Y₆PtAs₂S₃ [C2/m, #12] by r2SCAN -> Im ε_inter at ħω = 0.5 eV 46, Im ε_inter at ħω = 0.75 eV 32, Im ε_inter at ħω = 1 eV 20, Im ε_inter at ħω = 1.25 eV 12, Im ε_inter at ħω = 1.5 eV 8.1, Im ε_inter at ħω = 2 eV 4.8
LaYIrZn [F-43m, #216] by r2SCAN -> Im ε_inter at ħω = 0.5 eV 55, Im ε_inter at ħω = 0.75 eV 57, Im ε_inter at ħω = 1 eV 38, Im ε_inter at ħω = 1.25 eV 22, Im ε_inter at ħω = 1.5 eV 12, Im ε_inter at ħω = 2 eV 9.7
CaCu₄ZnGa₂ [R-3m, #166] by r2SCAN -> Im ε_inter at ħω = 3 eV 7.7, Im ε_inter at ħω = 5 eV 4.5
La₄Ni₂Hg₃ [P2/m, #10] by r2SCAN -> Im ε_inter at ħω = 3 eV 10, Im ε_inter at ħω = 5 eV 6.1
La₆PtSe₂S₃ [C2/m, #12] by r²SCAN+rVV10 -> Im ε_inter at ħω = 0.5 eV 56, Im ε_inter at ħω = 0.75 eV 34, Im ε_inter at ħω = 1 eV 27, Im ε_inter at ħω = 1.25 eV 15, Im ε_inter at ħω = 1.5 eV 6.7, Im ε_inter at ħω = 2 eV 3.0
CuAsS [R-3m, #166] by r²SCAN+rVV10 -> Im ε_inter at ħω = 3 eV 5.6, Im ε_inter at ħω = 5 eV 9.1
LaPd₅P [P4/mmm, #123] by r2SCAN -> Im ε_inter at ħω = 3 eV 12, Im ε_inter at ħω = 5 eV 10
FePt5Cu2 [I4/mmm] by r2SCAN -> Im ε_inter at ħω = 3 eV 14, Im ε_inter at ħω = 5 eV 5.1
Na₃PdAs₃ [C2/m, #12] by r2SCAN -> Im ε_inter at ħω = 0.5 eV 19, Im ε_inter at ħω = 0.75 eV 18, Im ε_inter at ħω = 1 eV 10, Im ε_inter at ħω = 1.25 eV 7.3, Im ε_inter at ħω = 1.5 eV 5.6, Im ε_inter at ħω = 2 eV 5.4
Ca₄RhCu [C2/c, #15] by r2SCAN -> Im ε_inter at ħω = 0.5 eV 68, Im ε_inter at ħω = 0.75 eV 44, Im ε_inter at ħω = 1 eV 33, Im ε_inter at ħω = 1.25 eV 23, Im ε_inter at ħω = 1.5 eV 17, Im ε_inter at ħω = 2 eV 9.2
LaY₂ZrO [P4/mmm, #123] by r2SCAN -> Im ε_inter at ħω = 0.5 eV 79, Im ε_inter at ħω = 0.75 eV 42, Im ε_inter at ħω = 1 eV 37, Im ε_inter at ħω = 1.25 eV 27, Im ε_inter at ħω = 1.5 eV 27, Im ε_inter at ħω = 2 eV 17
La₄Br₅Cl [C2/m, #12] by r²SCAN+rVV10 -> Im ε_inter at ħω = 3 eV 3.4, Im ε_inter at ħω = 5 eV 0.77
BaMg₂ZnIn [I4mm, #107] by r2SCAN -> Im ε_inter at ħω = 0.5 eV 54, Im ε_inter at ħω = 0.75 eV 31, Im ε_inter at ħω = 1 eV 30, Im ε_inter at ħω = 1.25 eV 23, Im ε_inter at ħω = 1.5 eV 19, Im ε_inter at ħω = 2 eV 17
Y₂Pt₃CuSn₄ [P-4m2, #115] by r2SCAN -> Im ε_inter at ħω = 3 eV 11, Im ε_inter at ħω = 5 eV 7.2
Hf2V3Ru [R-3m] by r2SCAN -> Im ε_inter at ħω = 3 eV 17, Im ε_inter at ħω = 5 eV 8.9
Nb₂Ni₂Zn [P4/mbm, #127] by r2SCAN -> Im ε_inter at ħω = 3 eV 20, Im ε_inter at ħω = 5 eV 10
IrZnB [P2₁/m, #11] by r2SCAN -> Im ε_inter at ħω = 3 eV 11, Im ε_inter at ħω = 5 eV 12
TmCoGa₅ [P4/mmm, #123] by r2SCAN -> Im ε_inter at ħω = 0.5 eV 36, Im ε_inter at ħω = 0.75 eV 34, Im ε_inter at ħω = 1 eV 29, Im ε_inter at ħω = 1.25 eV 25, Im ε_inter at ħω = 1.5 eV 23, Im ε_inter at ħω = 2 eV 23
Y₃Rh₂Ir [P4/mmm, #123] by r2SCAN -> Im ε_inter at ħω = 0.5 eV 94, Im ε_inter at ħω = 0.75 eV 59, Im ε_inter at ħω = 1 eV 37, Im ε_inter at ħω = 1.25 eV 23, Im ε_inter at ħω = 1.5 eV 16, Im ε_inter at ħω = 2 eV 9.0
MnCuZnGa [F-43m, #216] by r2SCAN -> Im ε_inter at ħω = 0.5 eV 28, Im ε_inter at ħω = 0.75 eV 17, Im ε_inter at ħω = 1 eV 12, Im ε_inter at ħω = 1.25 eV 10, Im ε_inter at ħω = 1.5 eV 11, Im ε_inter at ħω = 2 eV 14
NbPd₉Zn₂ [P4/mmm, #123] by r2SCAN -> Im ε_inter at ħω = 3 eV 16, Im ε_inter at ħω = 5 eV 6.0
Ca₂Ni₄Sb₃As [P-4m2, #115] by r2SCAN -> Im ε_inter at ħω = 0.5 eV 79, Im ε_inter at ħω = 0.75 eV 44, Im ε_inter at ħω = 1 eV 30, Im ε_inter at ħω = 1.25 eV 19, Im ε_inter at ħω = 1.5 eV 13, Im ε_inter at ħω = 2 eV 8.3
AgZr₆N₄ [Cmcm, #63] by r2SCAN -> Im ε_inter at ħω = 0.5 eV 85, Im ε_inter at ħω = 0.75 eV 45, Im ε_inter at ħω = 1 eV 34, Im ε_inter at ħω = 1.25 eV 27, Im ε_inter at ħω = 1.5 eV 26, Im ε_inter at ħω = 2 eV 18
LaPt₉In₂ [R-3m, #166] by r2SCAN -> Im ε_inter at ħω = 0.5 eV 80, Im ε_inter at ħω = 0.75 eV 58, Im ε_inter at ħω = 1 eV 54, Im ε_inter at ħω = 1.25 eV 40, Im ε_inter at ħω = 1.5 eV 36, Im ε_inter at ħω = 2 eV 30